Simulation summary

At the PBEsol level, Sn diffusion along the coincidence interface of Cu(111) with C-terminated 3C-SiC(-1-1-1) (coincidence-site match of 13:9 surface cells, θ = 13.9°, SiC strain -1.4%, -1.4%) (remark: the same calculation in r2SCAN missed its lab check; an idealized interface) shows a migration barrier of the Sn_Cu–V_Cu complex in the [-101] direction of 1.17 eV and a migration barrier of the Sn_Cu–V_Cu complex in the [1-21] direction of 1.17 eV.

According to r2SCAN, diffusion of Sn along the Cu(111)–Ru(0001) coincidence boundary (13:12 coincidence cell, rotation angle 16.1°, Ru strained by -2.7% and -2.7%) (remark: this method missed its lab check; an idealized interface) has a migration barrier of the Sn_Cu–V_Cu complex in the [-101] direction of 0.97 eV and a migration barrier of the Sn_Cu–V_Cu complex in the [1-21] direction of 0.97 eV.